Relaxed structures from a DFT study of interstitial O at the coincidence interface of RuAl(110) with O-terminated α-quartz SiO2(0001)

They can include metastable forms and reference structures, such as a clean host or a free molecule. Learned potentials proposed many of the starting structures, and made any amorphous part.

A slab (Al66O72Ru66Si30, net moment 2 μB), relaxed in r2SCAN with the first 38 atoms held:
234
Lattice="0 8.4365 0 -14.9137 0 0 0 0 36.77" pbc="T T F"
Si -7.204 1.386 15.148
Si -12.244 1.448 15.185
Si -4.684 5.603 15.159
Si -9.737 5.685 15.162
Si -14.626 5.866 15.25
Si -2.287 1.564 15.309
O -5.94 1.934 15.997
O -3.353 5.96 16.013
O -13.342 0.714 16.137
O -10.944 1.733 16.104
O -10.786 4.905 16.141
O -5.75 5.009 16.231
O -13.321 6.007 16.181
O -8.534 6.11 16.173
O -8.107 0.61 16.287
O -1.005 1.626 16.315
O -3.445 1.168 16.419
O -0.766 5.387 16.441
Al -2.356 5.418 17.439
Al -5.171 1.172 17.478
Al -14.395 1.254 17.497
Ru -10.044 3.383 17.598
Ru -6.549 3.363 17.613
Al -11.093 0.989 17.743
Al -8.234 5.227 17.739
Al -11.251 5.661 17.727
Ru -9.485 7.542 17.656
Ru -12.856 7.611 17.681
Ru -3.693 7.573 17.708
Al -8.305 1.555 17.815
Ru -0.801 3.388 17.809
Al -14.129 5.356 17.78
Ru -6.838 7.683 17.772
Al -2.236 1.227 17.909
Ru -3.743 3.349 17.896
Al -5.337 5.646 17.859
Ru -0.823 7.485 17.901
Ru -12.723 3.238 17.984
O -13.849 2.842 6.515
O -3.938 2.792 6.519
O -1.366 6.987 6.505
O -8.904 2.724 6.584
O -11.41 6.951 6.598
O -6.422 6.981 6.593
O -14.806 1.984 7.493
O -4.86 2.014 7.593
O -12.313 6.1 7.628
O -2.322 6.217 7.554
O -9.782 1.905 7.664
O -7.324 6.193 7.676
Si -13.894 3.19 8.094
Si -8.884 3.177 8.137
Si -3.903 3.24 8.072
Si -6.387 7.439 8.143
Si -1.371 7.437 8.057
Si -11.425 7.353 8.166
O -2.022 0.367 8.548
O -7.045 0.358 8.649
O -9.604 4.501 8.65
O -4.531 4.608 8.583
O -12.161 0.229 8.692
O -14.599 4.504 8.657
O -2.67 2.877 9.045
O -12.681 2.799 9.082
O -7.62 2.885 9.101
O -10.179 7.027 9.141
O -5.139 7.108 9.112
O -0.157 7.074 9.057
Si -2.125 1.498 9.686
Si -14.579 5.692 9.74
Si -4.608 5.717 9.747
Si -12.165 1.428 9.768
Si -7.102 1.506 9.776
Si -9.632 5.644 9.784
O -10.678 1.66 10.345
O -13.098 5.896 10.349
O -0.685 1.807 10.356
O -8.163 5.869 10.413
O -3.164 5.987 10.425
O -5.651 1.75 10.451
O -3.145 0.977 10.829
O -8.156 1.05 10.915
O -5.642 5.192 10.876
O -13.168 1.051 10.991
O -10.643 5.184 10.967
O -0.664 5.328 10.962
Si -4.581 1.187 11.531
Si -9.639 1.251 11.515
Si -7.1 5.387 11.538
Si -14.644 1.338 11.578
Si -12.116 5.462 11.562
Si -2.138 5.508 11.582
O -5.073 8.215 12.142
O -0.334 0.001 12.245
O -7.546 3.987 12.212
O -2.606 4.081 12.176
O -10.072 8.299 12.212
O -12.646 4.135 12.306
O -9.652 2.456 12.59
O -12.095 6.668 12.632
O -4.418 2.252 12.74
O -14.618 2.486 12.718
O -7.03 6.535 12.672
O -2.112 6.603 12.781
Si -8.616 3.459 13.312
Si -3.533 3.455 13.337
Si -6.039 7.633 13.307
Si -11.106 7.739 13.32
Si -13.642 3.555 13.438
Si -1.216 7.783 13.425
O -6.902 0.408 13.913
O -11.974 0.524 13.894
O -4.506 4.581 13.928
O -9.376 4.74 13.912
O -14.522 4.74 14.098
O -2.16 0.431 14.164
O -7.92 2.687 14.529
O -5.181 6.995 14.502
O -10.321 7.053 14.541
O -12.827 2.853 14.634
O -2.596 2.951 14.567
O -0.221 7.22 14.565
Ru -12.733 1.352 19.649
Ru -6.72 1.249 19.7
Ru -3.726 5.444 19.715
Ru -9.725 5.491 19.736
Ru -0.831 5.543 19.743
Ru -0.733 1.232 19.795
Ru -9.741 1.26 19.775
Ru -3.822 1.291 19.785
Al -8.245 3.376 19.759
Al -5.323 3.401 19.846
Ru -12.7 5.443 19.761
Ru -6.782 5.499 19.776
Al -11.22 7.583 19.754
Al -5.238 7.585 19.802
Al -14.317 3.423 19.929
Al -11.109 3.402 19.911
Al -2.23 3.352 19.895
Al -14.138 7.593 19.858
Al -8.262 7.599 19.856
Al -2.346 7.638 19.883
Al -14.187 1.265 21.918
Al -11.238 1.278 21.889
Al -8.216 1.251 21.87
Al -5.289 1.275 21.911
Al -2.281 1.258 21.897
Ru -12.716 3.381 21.931
Ru -9.7 3.366 21.933
Ru -6.774 3.383 21.893
Ru -3.777 3.369 21.921
Al -14.22 5.492 21.896
Al -11.202 5.478 21.898
Al -8.261 5.502 21.898
Al -5.245 5.476 21.874
Al -2.289 5.492 21.916
Ru -12.692 7.592 21.898
Ru -9.746 7.602 21.91
Ru -6.74 7.588 21.92
Ru -3.792 7.596 21.926
Ru -0.781 7.593 21.917
Ru -0.793 3.374 21.972
Ru -12.715 1.245 24.023
Ru -9.721 1.276 24.015
Ru -6.762 1.266 24.017
Ru -3.769 1.265 24.013
Ru -0.791 1.26 24.02
Al -11.235 3.374 24.019
Al -8.228 3.377 24.018
Al -5.282 3.372 24.012
Al -2.282 3.375 24.032
Ru -12.72 5.502 24.016
Ru -9.724 5.472 24.029
Ru -6.749 5.485 24.004
Ru -3.779 5.487 24.017
Ru -0.788 5.488 24.022
Al -14.22 7.593 24.022
Al -11.208 7.592 24.026
Al -8.257 7.591 24.038
Al -5.263 7.597 24.041
Al -2.272 7.591 24.036
Al -14.179 3.373 24.058
Al -11.217 1.265 26.038
Al -11.228 5.484 26.037
Al -8.222 1.228 26.105
Al -14.223 1.297 26.088
Al -5.266 1.265 26.111
Al -2.283 1.251 26.128
Ru -3.768 3.376 26.091
Ru -0.786 3.375 26.148
Al -14.219 5.451 26.089
Al -8.212 5.522 26.102
Al -5.271 5.486 26.114
Al -2.283 5.498 26.128
Ru -3.758 7.593 26.14
Ru -12.623 3.372 26.244
Ru -9.686 3.377 26.227
Ru -6.836 3.374 26.151
Ru -12.769 7.594 26.243
Ru -9.821 7.591 26.246
Ru -6.739 7.595 26.155
Ru -0.721 7.592 26.206
Al -5.273 3.375 28.01
Ru -9.772 1.192 28.14
Ru -12.67 1.336 28.139
Al -2.32 3.375 28.134
Ru -12.671 5.413 28.141
Ru -9.773 5.557 28.136
Al -14.3 3.374 28.233
Al -8.129 7.593 28.233
Al -5.243 7.594 28.234
Al -2.282 7.591 28.198
Ru -0.781 1.246 28.26
Ru -6.738 1.295 28.297
Ru -3.806 1.271 28.327
Ru -6.737 5.455 28.3
Ru -3.807 5.479 28.326
Ru -0.781 5.501 28.261
Ru -8.397 3.373 28.417
Ru -14.059 7.593 28.449
Ru -10.958 3.376 28.476
Ru -11.48 7.591 28.478
Al -2.271 1.356 30.131
Al -2.272 5.384 30.131
Al -14.11 1.179 30.162
Al -8.335 1.396 30.168
Ru -12.749 3.372 30.213
Al -8.339 5.349 30.165
Al -14.11 5.564 30.162
Ru -9.664 7.592 30.205
Al -11.22 1.252 30.266
Al -5.301 1.976 30.254
Al -5.297 4.773 30.255
Al -11.22 5.494 30.267

A slab (Al66O73Ru66Si30, net moment 2.5 μB), relaxed in r2SCAN with the first 38 atoms held:
235
Lattice="0 8.4365 0 -14.9137 0 0 0 0 36.77" pbc="T T F"
Si -7.204 1.386 15.148
Si -12.244 1.448 15.185
Si -4.684 5.603 15.159
Si -9.737 5.685 15.162
Si -14.626 5.866 15.25
Si -2.287 1.564 15.309
O -5.94 1.934 15.997
O -3.353 5.96 16.013
O -13.342 0.714 16.137
O -10.944 1.733 16.104
O -10.786 4.905 16.141
O -5.75 5.009 16.231
O -13.321 6.007 16.181
O -8.534 6.11 16.173
O -8.107 0.61 16.287
O -1.005 1.626 16.315
O -3.445 1.168 16.419
O -0.766 5.387 16.441
Al -2.356 5.418 17.439
Al -5.171 1.172 17.478
Al -14.395 1.254 17.497
Ru -10.044 3.383 17.598
Ru -6.549 3.363 17.613
Al -11.093 0.989 17.743
Al -8.234 5.227 17.739
Al -11.251 5.661 17.727
Ru -9.485 7.542 17.656
Ru -12.856 7.611 17.681
Ru -3.693 7.573 17.708
Al -8.305 1.555 17.815
Ru -0.801 3.388 17.809
Al -14.129 5.356 17.78
Ru -6.838 7.683 17.772
Al -2.236 1.227 17.909
Ru -3.743 3.349 17.896
Al -5.337 5.646 17.859
Ru -0.823 7.485 17.901
Ru -12.723 3.238 17.984
O -13.852 2.838 6.516
O -3.941 2.789 6.521
O -1.363 6.989 6.504
O -8.907 2.719 6.586
O -11.407 6.955 6.597
O -6.419 6.984 6.592
O -14.807 1.983 7.497
O -4.862 2.013 7.596
O -12.311 6.102 7.625
O -2.321 6.218 7.55
O -9.785 1.904 7.669
O -7.321 6.194 7.673
Si -13.894 3.189 8.094
Si -8.885 3.176 8.137
Si -3.904 3.239 8.072
Si -6.386 7.44 8.143
Si -1.37 7.438 8.057
Si -11.425 7.354 8.165
O -2.023 0.367 8.548
O -9.602 4.503 8.648
O -4.53 4.609 8.582
O -12.162 0.229 8.693
O -7.047 0.357 8.651
O -14.597 4.505 8.655
O -2.671 2.876 9.045
O -12.68 2.799 9.082
O -7.62 2.885 9.101
O -10.179 7.028 9.141
O -5.139 7.108 9.112
O -0.158 7.074 9.058
Si -2.125 1.498 9.686
Si -14.579 5.693 9.74
Si -4.608 5.717 9.746
Si -12.166 1.428 9.768
Si -7.102 1.506 9.776
Si -9.632 5.644 9.783
O -10.678 1.659 10.346
O -13.098 5.897 10.348
O -0.686 1.807 10.356
O -8.163 5.87 10.413
O -3.164 5.987 10.424
O -5.651 1.75 10.451
O -3.145 0.977 10.83
O -8.156 1.051 10.916
O -5.642 5.191 10.874
O -13.168 1.053 10.991
O -10.643 5.182 10.965
O -0.664 5.326 10.961
Si -4.581 1.187 11.531
Si -9.639 1.252 11.515
Si -7.1 5.387 11.538
Si -14.644 1.339 11.579
Si -12.116 5.462 11.561
Si -2.138 5.508 11.582
O -5.073 8.215 12.143
O -0.334 0.001 12.245
O -7.545 3.987 12.212
O -2.605 4.081 12.177
O -10.071 8.3 12.214
O -12.646 4.136 12.306
O -9.653 2.458 12.59
O -12.093 6.668 12.631
O -4.418 2.253 12.74
O -14.619 2.487 12.719
O -7.029 6.535 12.671
O -2.111 6.603 12.781
Si -8.616 3.459 13.311
Si -3.534 3.455 13.337
Si -6.039 7.633 13.307
Si -11.106 7.739 13.321
Si -13.642 3.555 13.438
Si -1.216 7.783 13.425
O -6.902 0.408 13.913
O -11.974 0.524 13.894
O -4.506 4.581 13.928
O -9.375 4.741 13.912
O -14.522 4.74 14.098
O -2.16 0.431 14.164
O -7.92 2.687 14.528
O -5.181 6.995 14.503
O -10.321 7.054 14.542
O -12.827 2.853 14.633
O -2.596 2.951 14.567
O -0.221 7.22 14.565
Ru -12.733 1.354 19.646
Ru -6.719 1.247 19.7
Ru -3.724 5.444 19.716
Ru -9.724 5.493 19.737
Ru -0.833 5.545 19.742
Ru -0.733 1.232 19.794
Ru -9.74 1.259 19.775
Ru -3.823 1.292 19.784
Al -8.244 3.377 19.761
Al -5.326 3.402 19.848
Ru -12.7 5.441 19.758
Ru -6.781 5.499 19.776
Al -11.221 7.583 19.754
Al -5.239 7.584 19.805
Al -14.321 3.423 19.93
Al -11.104 3.403 19.912
Al -2.23 3.352 19.894
Al -14.137 7.593 19.856
Al -8.26 7.599 19.86
Al -2.348 7.639 19.883
Al -8.212 1.249 21.871
Al -14.185 1.266 21.912
Al -11.24 1.278 21.887
Al -5.289 1.276 21.91
Al -2.284 1.258 21.895
Ru -12.713 3.381 21.922
Ru -9.695 3.367 21.94
Ru -6.777 3.382 21.895
Ru -3.778 3.37 21.919
Al -14.219 5.49 21.891
Al -11.206 5.477 21.896
Al -8.254 5.503 21.899
Al -5.246 5.476 21.875
Al -2.292 5.492 21.922
Ru -12.692 7.591 21.897
Ru -9.747 7.602 21.913
Ru -6.739 7.588 21.926
Ru -3.793 7.596 21.93
Ru -0.78 7.593 21.915
Ru -0.8 3.374 21.971
Ru -12.72 1.241 24.019
Ru -9.723 1.279 24.007
Ru -6.756 1.265 24.02
Ru -3.772 1.263 24.013
Ru -0.792 1.261 24.012
Al -14.17 3.372 24.03
Al -11.242 3.375 24.015
Al -8.207 3.379 24.037
Al -5.29 3.372 24.004
Al -2.301 3.378 24.036
Ru -12.727 5.507 24.015
Ru -9.726 5.469 24.025
Ru -6.74 5.49 24.011
Ru -3.786 5.489 24.025
Ru -0.781 5.488 24.02
Al -14.219 7.594 24.031
Al -11.214 7.592 24.031
Al -8.26 7.591 24.038
Al -2.27 7.588 24.031
Al -5.262 7.598 24.058
Al -11.23 1.27 26.022
Al -11.242 5.484 26.029
Al -8.227 1.244 26.079
Al -14.236 1.283 26.093
Al -5.253 1.259 26.123
Al -2.272 1.254 26.11
Ru -3.823 3.378 26.096
Ru -0.766 3.376 26.104
Al -14.219 5.458 26.116
Al -8.206 5.516 26.087
Al -5.271 5.493 26.149
Al -2.271 5.495 26.116
Ru -3.735 7.59 26.146
Ru -12.638 3.368 26.221
Ru -9.689 3.383 26.213
Ru -6.808 3.38 26.201
Ru -6.757 7.597 26.16
Ru -0.735 7.588 26.208
Ru -12.77 7.588 26.265
Ru -9.821 7.596 26.25
Al -2.306 3.373 27.989
Ru -9.78 1.176 28.108
Ru -12.684 1.322 28.125
Ru -9.775 5.568 28.103
Ru -6.755 1.283 28.247
Al -14.306 3.373 28.198
Al -5.257 3.385 28.184
Ru -12.653 5.414 28.158
Al -5.229 7.587 28.169
Ru -3.733 1.266 28.324
Ru -0.799 1.262 28.295
Ru -6.777 5.475 28.314
Ru -3.731 5.482 28.333
Ru -0.799 5.482 28.31
Al -8.149 7.593 28.277
Al -2.237 7.591 28.26
Ru -10.988 3.358 28.426
Ru -8.419 3.353 28.424
Ru -14.098 7.581 28.463
Ru -11.492 7.588 28.529
Al -5.271 1.262 30.128
Al -8.346 1.422 30.134
Al -14.105 1.117 30.162
Al -11.236 1.358 30.243
Al -2.227 1.971 30.226
Ru -12.834 3.356 30.219
Al -2.24 4.766 30.234
Al -8.375 5.183 30.174
Al -5.261 5.493 30.153
Al -14.084 5.602 30.18
Ru -9.747 7.725 30.232
Al -11.171 5.241 30.295
O -9.702 5.8 31.225
